{"compound": "ordered Zr0.5Ti0.5C", "space_group": "R-3m", "method": "PBEsol", "remark": "without LO-TO splitting", "top optical phonon [cm⁻¹]": 686}